{"formula": "hydroxyl-covered monoclinic ZrO₂(001) with a bridging OH density of 7.5 × 10¹⁴ cm⁻²", "case": "C atom (in C7H12HfNO; bonded to H, 2 C and Hf; one of 5 alike) of the adsorbed product of the step O-Hf(C5H5)(NMe2)2* + H2O → O-Hf(C5H5)(NMe2)(OH)* + HNMe2 (earlier: HfCp(NMe2)3 binds at O-H and loses NMe2 as HNMe2), coverage = 0.93/nm2", "xc": "r²SCAN+rVV10", "remark": "the product may have lower forms", "C-H bond distance [Å]": 1.08, "C–C bond length [Å]": 1.41, "C-Hf bond distance [Å]": 2.56, "height z (z = 0 at the top heavy atom of the adsorbate-free surface) [Å]": 3.6}